Computed values

| compound | space group | method | result |
|---|---|---|---|
| tetragonal MgTiRhZn intermetallic | P4mm, no. 99 | DFT-r2SCAN | mean net atomic charge of Mg from Bader analysis 1.56 e; mean net atomic charge of Ti from Bader analysis 1.37 e; mean net atomic charge of Rh from Bader analysis -1.83 e; mean net atomic charge of Zn from Bader analysis -1.10 e |
| orthorhombic Fr₂CrAs₂ (francium chromium arsenide) | Ibam, no. 72 | r2SCAN+rVV10 | mean net atomic charge of Fr from Bader analysis 0.73 e; mean net atomic charge of Cr from Bader analysis 0.88 e; mean net atomic charge of As from Bader analysis -1.17 e |
| rhombohedral FrBiSe₂ (francium bismuth selenide) | R3̄m, no. 166 | r2SCAN+rVV10 | mean net atomic charge of Fr from Bader analysis 0.77 e; mean net atomic charge of Bi from Bader analysis 1.19 e; mean net atomic charge of Se from Bader analysis -0.98 e |
| monoclinic CdInO(AsO₄) | C2/c, no. 15 | DFT-r2SCAN | mean net atomic charge of Cd from Bader analysis 1.38 e; mean net atomic charge of In from Bader analysis 2.03 e; mean net atomic charge of As from Bader analysis 2.80 e; mean net atomic charge of O from Bader analysis -1.24 e |
| orthorhombic NaLuCl₄ (sodium lutetium chloride) | Pbcn, no. 60 | r2SCAN+rVV10 | mean net atomic charge of Na from Bader analysis 0.89 e; mean net atomic charge of Lu from Bader analysis 2.13 e; mean net atomic charge of Cl from Bader analysis -0.76 e |
| monoclinic Rb₂RhO₄ (rubidium rhodium oxide) | C2/m, no. 12 | DFT-r2SCAN | mean net atomic charge of Rb from Bader analysis 0.88 e; mean net atomic charge of Rh from Bader analysis 1.79 e; mean net atomic charge of O from Bader analysis -0.89 e |
| rhombohedral Rb₂CeTe₃O₁₂ | R3̄m, no. 166 | DFT-r2SCAN | mean net atomic charge of Rb from Bader analysis 0.92 e; mean net atomic charge of Ce from Bader analysis 2.46 e; mean net atomic charge of Te from Bader analysis 3.50 e; mean net atomic charge of O from Bader analysis -1.23 e |
| triclinic C₇H₃Cl₂NO₄ | P1̄, no. 2 | r2SCAN+rVV10 | mean net atomic charge of C from Bader analysis 0.34 e; mean net atomic charge of H from Bader analysis 0.32 e; mean net atomic charge of O from Bader analysis -0.85 e; mean net atomic charge of N from Bader analysis 0.39 e; mean net atomic charge of Cl from Bader analysis -0.19 e |
| monoclinic BaVAs₂O₈ | P2₁/c, no. 14 | r2SCAN+U | mean net atomic charge of Ba from Bader analysis 1.73 e; mean net atomic charge of V from Bader analysis 2.14 e; mean net atomic charge of As from Bader analysis 2.82 e; mean net atomic charge of O from Bader analysis -1.19 e |
| orthorhombic Rb₂YCl₅ (rubidium yttrium chloride) | Pnma, no. 62 | r2SCAN+rVV10 | mean net atomic charge of Rb from Bader analysis 0.86 e; mean net atomic charge of Y from Bader analysis 2.19 e; mean net atomic charge of Cl from Bader analysis -0.78 e |
| Mg3ZnAl | C2/m | DFT-r2SCAN | mean net atomic charge of Mg from Bader analysis 1.37 e; mean net atomic charge of Zn from Bader analysis -2.07 e; mean net atomic charge of Al from Bader analysis -2.04 e |
| tetragonal Ca₄Pt₃Au intermetallic | P4/mmm, no. 123 | DFT-r2SCAN | mean net atomic charge of Ca from Bader analysis 1.38 e; mean net atomic charge of Pt from Bader analysis -1.47 e; mean net atomic charge of Au from Bader analysis -1.11 e |
| ScNi6Sn6 | P6/mmm | DFT-r2SCAN | mean net atomic charge of Sc from Bader analysis 1.46 e; mean net atomic charge of Ni from Bader analysis -0.32 e; mean net atomic charge of Sn from Bader analysis 0.07 e |
| orthorhombic Ba₅AuP₂O | Cmc2₁, no. 36 | r2SCAN+rVV10 | mean net atomic charge of Ba from Bader analysis 1.27 e; mean net atomic charge of Au from Bader analysis -1.29 e; mean net atomic charge of P from Bader analysis -1.82 e; mean net atomic charge of O from Bader analysis -1.45 e |
| monoclinic Li₄PaSe₄ (lithium protactinium selenide) | C2/m, no. 12 | DFT-r2SCAN | mean net atomic charge of Li from Bader analysis 0.89 e; mean net atomic charge of Pa from Bader analysis 2.11 e; mean net atomic charge of Se from Bader analysis -1.42 e |
| orthorhombic Cs₃RbBr₄ (cesium rubidium bromide) | Cmmm, no. 65 | r2SCAN+rVV10 | mean net atomic charge of Cs from Bader analysis 0.83 e; mean net atomic charge of Rb from Bader analysis 0.85 e; mean net atomic charge of Br from Bader analysis -0.84 e |